First-principles data

cubic TcSc (Pm3̄m, no. 221) by r2SCAN (remark: the magnetic order is undecided) -> net moment 0.00 μB per atom
orthorhombic NiCu₂Ge (Pmmn, no. 59) by LDA -> volume 11.3 Å³ per atom
(100) triclinic Mo₆CaLi₂Se₈ surface (P1, no. 1) by r2SCAN (remark: perhaps lowered by a distortion) -> surface energy 0.56 J/m²
monoclinic RhMnTe₄ (P2/m, no. 10) by r2SCAN (remark: the magnetic order is undecided) -> largest atomic moment 4.01 μB, magnetisation 0.28 T, size of the spin polarisation at Fermi level 12 %, lead of parallel spins over the best other order -1 meV per magnetic atom